DFT results

Compound, Case, Method, Remark, Specific resistance added to the clean boundary's [fΩ m²], Specific resistance [fΩ m²], Mean electron reflection probability [%], Landauer conductance per area [×10¹⁵ S/m²]
Cl solute at a symmetric Σ11 (332)/[1-10] tilt boundary in BCC Mo, "interstitial, 4.3 solute atoms per nm²", PBEsol + Landauer transport, the same calculation in r2SCAN missed its lab check on pure metals' clean boundaries; may not be converged, 0.070, 0.956, 54.3, 0.5685
Mg at the Σ17 (410)[001] symmetric tilt grain boundary in fcc Cu, "substituting for Cu, 3.79 solute atoms per nm²", r2SCAN + Landauer transport, this method missed its lab check on pure metals' clean boundaries; may not be converged, 0.009, 0.138, 13.5, 0.9819
Mo at the (11-22)[1-100] symmetric tilt grain boundary in hcp Ru, "substituting for Ru, 1.06 solute atoms per nm²", PBEsol + Landauer transport, the same calculation in r2SCAN missed its lab check on pure metals' clean boundaries; may not be converged, 0.031, 0.425, 41.5, 0.9778